the aqueous cleavage of the Si-O bond of Si(OH)3-OH by acetic acid, 3 further explicit waters, etchant at 1 mol/L, associative path by ωB97M-V/SMD//B3LYP-D4 (remark: this method missed its lab check) → ΔG of the reactant complex vs. separated reactants (25 °C) 15.7 kJ/mol, free energy of TS1 (Si–O formation with H transfer) relative to the isolated reactants at 25 °C 68.9 kJ/mol, ΔG of the first intermediate (adduct) vs. separated reactants at 25 °C 51.1 kJ/mol, Gibbs free energy change from the separated reactants to the second intermediate, an adduct, at 25 °C 51.0 kJ/mol, ΔG of TS2 vs. separated reactants (Si–O cleavage, 25 °C) 62.6 kJ/mol, ΔG(separated reactants → product complex) at 25 °C 29.1 kJ/mol
cleavage of the Si–Ge bond by aqueous OH⁻ in the SiH(GeH$_{3}$)(SiH$_{3}$)-GeH$_{3}$ cluster model of SiGe, 1 M etchant, +3 explicit H2O, direct reaction, no adduct formed by ωB97M-V/SMD//B3LYP-D4 (remark: this method missed its lab check) → ΔG of the reactant complex vs. separated reactants (25 °C) 28.6 kJ/mol, Gibbs free energy of the first transition state (Si–O formation, Si–Ge cleavage and H transfer) relative to the separated reactants at 25 °C 66.3 kJ/mol, free energy at 25 °C of the bond-cleaved intermediate with a new group on the centre, relative to the isolated reactants 22.7 kJ/mol, ΔG‡(TS2, H transfer) measured from the separated reactants at 25 °C 33.1 kJ/mol, ΔG(separated reactants → product complex) at 25 °C -44.1 kJ/mol
wet-etch step in which HBr in water breaks the Ga-Sb bond of the GaSb cluster model GaCl$_{2}$(H$_{2}$O)-SbH$_{2}$, 3 additional explicit water molecules, 1 M preassociated etchant, incoming ligand binds to the metal first by ωB97M-V/C-PCM//B3LYP-D4 (remark: this method missed its lab check; a structure keeps a stray imaginary mode; includes the metal's uptake of water; the metal may hold too few waters) → ΔG of the reactant complex vs. separated reactants (25 °C) 10.9 kJ/mol
H$_{3}$O⁺-assisted hydrolytic Si–C bond rupture in aqueous medium (SiF$_{3}$-CH$_{2}$SiH$_{3}$ cluster for SiC or SiCO), 3 added explicit waters, c(etchant) = 1 mol/L, along the associative path by ωB97M-V/C-PCM//B3LYP-D4 (remark: this method missed its lab check; probably too high, as the hydronium must stay beside the bond) → ΔG of the reactant complex vs. separated reactants (25 °C) 44.9 kJ/mol, free energy of the adduct intermediate relative to the isolated reactants at 25 °C 86.9 kJ/mol, Gibbs energy of the second transition state relative to the separated reactants (Si-O forms, Si-C breaks and 3 H transfers, 25 °C) 192.8 kJ/mol, ΔG(separated reactants → product complex) at 25 °C -11.2 kJ/mol
wet-chemical Si-H bond oxidation by aqueous PAA (peracetic acid) in a Si(SiH$_{3}$)$_{2}$(OH)-H cluster representing silicon, extra explicit H2O: 3, etchant: 1 mol/L, reaction type: multistep oxidation by PBE0-D3(BJ)/SMD//B3LYP-D4 (remark: this method missed its lab check) → ΔG of the reactant complex vs. separated reactants (25 °C) 14.7 kJ/mol, relative Gibbs energy of TS1 (Si-O formation, 25 °C, separated reactants taken as zero) 81.7 kJ/mol, ΔG of the first intermediate (adduct) vs. separated reactants at 25 °C 66.6 kJ/mol, relative Gibbs energy of TS2 (2 H transfers, 25 °C, separated reactants = 0) 66.4 kJ/mol, Gibbs free energy change from the separated reactants to the second intermediate, an adduct, at 25 °C 38.0 kJ/mol, Gibbs energy of the third transition state relative to the separated reactants (H-O forms, Si-H breaks, O-O breaks and 3 H transfers, 25 °C) 82.3 kJ/mol
aqueous oxidation of the Si-Si bond of SiH2-SiH2 in the ring SiH2(SiH2)3 (a cluster model of amorphous silicon) by H2O2, extra explicit H2O: 3, etchant: 1 mol/L, mechanism: one-step oxidation by DLPNO-CCSD(T)/CBS//B3LYP-D4 plus ωB97M-V/SMD solvation (remark: this method missed its lab check) → ΔG of the reactant complex vs. separated reactants (25 °C) 30.8 kJ/mol, Gibbs energy of the transition state relative to the separated reactants (2 Si-O bonds form, Si-Si breaks, O-O breaks and 3 H transfers, 25 °C) 114.7 kJ/mol, ΔG(separated reactants → product complex) at 25 °C -505.7 kJ/mol
bond-breaking attack by water, assisted by H2NCH2CH2NH2, on the Si–O bond of the low-k SiOCH model cluster Si(CH$_{3}$)(OH)$_{2}$–OSiH$_{3}$ in the aqueous phase, 3 added explicit waters, c(etchant) = 1 mol/L, along the associative path by PBE0-D3(BJ)/SMD//B3LYP-D4 (remark: this method missed its lab check) → ΔG of the reactant complex vs. separated reactants (25 °C) -5.2 kJ/mol, relative Gibbs free energy of TS1 (Si-O bond forming and 2 H transfers, 25 °C, separated reactants set to zero) 52.4 kJ/mol, free energy of the adduct intermediate relative to the isolated reactants at 25 °C 45.4 kJ/mol, ΔG of TS2 vs. separated reactants (Si–O cleavage, 25 °C) 60.6 kJ/mol, ΔG(separated reactants → product complex) at 25 °C 1.0 kJ/mol
Si-O bond breaking by HF(aq) plus H$_{3}$O⁺(aq) in SiO$_{2}$ modeled as a SiF$_{3}$-OSiF$_{3}$ cluster, with 3 extra water molecules treated explicitly, 1 mol L⁻¹ preassembled etchant, via an associative pathway by ωB97M-V/C-PCM//B3LYP-D4 (remark: this method missed its lab check) → ΔG of the reactant complex vs. separated reactants (25 °C) 45.2 kJ/mol, ΔG of the first intermediate (adduct) vs. separated reactants at 25 °C 51.4 kJ/mol, ΔG‡(TS2) with respect to the separated reactants for Si–O bond formation at 25 °C 55.4 kJ/mol, Gibbs free energy change from the separated reactants to the second intermediate, an adduct, at 25 °C 50.3 kJ/mol, free energy of the H-transfer transition state TS3 relative to the isolated reactants at 25 °C 68.6 kJ/mol, Gibbs free energy change for forming the third intermediate (adduct) from the isolated reactants at 25 °C 45.1 kJ/mol
the aqueous oxidation of the Si-Si bond of SiH(SiH3)2-SiH3 (a cluster model of silicon) by peracetic acid with HF, 3 further explicit waters, etchant at 1 mol/L, its parts already together, one-step oxidation by r²SCAN-D4/SMD//B3LYP-D4 (remark: this method missed its lab check) → ΔG of the reactant complex vs. separated reactants (25 °C) 27.3 kJ/mol, Gibbs energy of the transition state relative to the separated reactants (2 Si-O bonds form, Si-Si breaks, O-O breaks and 2 H transfers, 25 °C) 81.5 kJ/mol, ΔG(separated reactants → product complex) at 25 °C -438.5 kJ/mol
aqueous oxidation of the Ge-Si bond of Ge(SiH3)(OH)2-SiH3 (a cluster model of SiGe) by peracetic acid with HF, 3 more explicit waters, c(etchant) = 1 mol/L, etchant preassembled, oxidation in multiple steps by PBE0-D3(BJ)/SMD//B3LYP-D4 (remark: this method missed its lab check) → ΔG of the reactant complex vs. separated reactants (25 °C) 16.1 kJ/mol, relative Gibbs energy of TS1 (Si-O formation, 25 °C, separated reactants taken as zero) 76.1 kJ/mol, Gibbs free energy of the intermediate (bond intact) relative to the separated reactants at 25 °C 62.2 kJ/mol, Gibbs energy of the second transition state relative to the separated reactants (Ge-O forms, Ge-Si breaks, O-O breaks and H transfer, 25 °C) 65.1 kJ/mol, ΔG(separated reactants → product complex) at 25 °C -431.5 kJ/mol
cleavage of the Si–O bond by aqueous HF$_{2}$⁻ in the Si(OH)$_{3}$-OSi(OH)$_{3}$ cluster model of SiO$_{2}$, 6 added explicit waters, c(etchant) = 1 mol/L, along the associative path by ωB97M-V/C-PCM//B3LYP-D4 (remark: this method missed its lab check) → ΔG of the reactant complex vs. separated reactants (25 °C) -0.1 kJ/mol, relative Gibbs energy of TS1 (Si-F formation, 25 °C, separated reactants taken as zero) 42.4 kJ/mol, free energy of the adduct intermediate relative to the isolated reactants at 25 °C 19.1 kJ/mol, Gibbs energy of the Si–O cleavage/H-transfer transition state TS2 at 25 °C relative to the reactants at infinite separation 42.1 kJ/mol, ΔG(separated reactants → product complex) at 25 °C 2.6 kJ/mol
aqueous Si-Ge scission with F⁻ as the etching species (SiHF$_{2}$-GeH$_{3}$ cluster for SiGe), 3 added explicit waters, c(etchant) = 1 mol/L, along the associative path by r²SCAN-D4/SMD//B3LYP-D4 (remark: this method missed its lab check) → ΔG of the reactant complex vs. separated reactants (25 °C) 39.8 kJ/mol, ΔG of the first intermediate (adduct) vs. separated reactants at 25 °C -13.9 kJ/mol, Gibbs free energy change from the separated reactants to the second intermediate, an adduct, at 25 °C 14.4 kJ/mol, relative Gibbs energy of TS3 (Si-Ge scission, 25 °C, separated reactants = 0) 26.7 kJ/mol, Gibbs free energy of intermediate 3 (bond cleaved, new group on the central atom) relative to the separated reactants at 25 °C 0.4 kJ/mol, ΔG(separated reactants → product complex) at 25 °C -114.2 kJ/mol
reaction in which aqueous F⁻ cleaves the Si-Cl bond of SiCl$_{3}$-Cl, 3 added explicit waters, c(etchant) = 1 mol/L, along the associative path by PBE0-D3(BJ)/SMD//B3LYP-D4 (remark: this method missed its lab check) → ΔG of the reactant complex vs. separated reactants (25 °C) 39.0 kJ/mol, free energy of the adduct intermediate relative to the isolated reactants at 25 °C -26.8 kJ/mol, ΔG of TS2 vs. separated reactants (Si–Cl cleavage, 25 °C) -13.2 kJ/mol, ΔG(separated reactants → product complex) at 25 °C -64.5 kJ/mol
the aqueous cleavage of the Si-Si bond of Si(SiH3)(OH)2-SiH3 (a cluster model of silicon) by OH⁻, 3 further explicit waters, etchant at 1 mol/L, associative path by LC-ωPBE-D3(BJ)/SMD//B3LYP-D4 (remark: this method missed its lab check) → ΔG of the reactant complex vs. separated reactants (25 °C) -4.4 kJ/mol, relative Gibbs energy of TS1 (Si-O formation, 25 °C, separated reactants taken as zero) 41.5 kJ/mol, ΔG of the first intermediate (adduct) vs. separated reactants at 25 °C 21.7 kJ/mol, relative Gibbs energy of TS2 (Si-Si cleavage, 25 °C, separated reactants = 0) 26.5 kJ/mol, relative free energy of the bond-cleaved second intermediate bearing a new group on its center (25 °C, sum of isolated reactants set to zero) -4.6 kJ/mol, free energy of the H-transfer transition state TS3 relative to the isolated reactants at 25 °C 3.9 kJ/mol
the aqueous cleavage of the Si-C bond of Si(OH)3-CH3 (a cluster model of a low-k organosilicate) by water, 3 further explicit waters, in pure water, associative path by DLPNO-CCSD(T)/CBS//B3LYP-D4 plus ωB97M-V/SMD solvation (remark: this method missed its lab check) → ΔG of the reactant complex vs. separated reactants (25 °C) 14.8 kJ/mol, free energy of the adduct intermediate relative to the isolated reactants at 25 °C 121.7 kJ/mol, Gibbs free energy change ΔG on going from the separated reactants to the second TS (Si–C scission and hydrogen transfer) at 25 °C 220.0 kJ/mol, ΔG(separated reactants → product complex) at 25 °C -75.9 kJ/mol
the aqueous cleavage of the Y-O bond of Y(OH)F(H2O)-OY(OH)2(H2O) (a cluster model of Y2O3) by H3PO4, 3 further explicit waters, etchant at 1 mol/L, a path on which the metal first binds the new group by ωB97M-V/C-PCM//B3LYP-D4 (remark: this method missed its lab check; includes the metal's uptake of water; the metal may hold too few waters; forms with a further bridge, which can be much lower, were left out) → ΔG of the reactant complex vs. separated reactants (25 °C) -128.5 kJ/mol, relative Gibbs energy of TS1 (Y-O formation, 25 °C, separated reactants taken as zero) -114.2 kJ/mol, ΔG(INT1) at 25 °C relative to separated reactants (scissile bond intact, incoming non-water ligand coordinated to the metal) -177.5 kJ/mol, ΔG‡(TS2) with respect to the separated reactants for Y–O bond formation at 25 °C -175.3 kJ/mol, relative Gibbs energy ΔG of INT2 (bond uncleaved, incoming non-water group bound to the metal, 25 °C, separated reactants as zero) -183.5 kJ/mol, Gibbs free energy at 25 °C of the 3rd intermediate (bond uncleaved, newly coordinated non-aqua ligand on the metal) minus that of the isolated reactants -169.1 kJ/mol